BaCo2N2 (#140), (101) facet, thickness t = 7.5 Å by WC (remark: doubtful: it includes the strain energy of another functional's geometry) -> surface energy 1.32 J/m2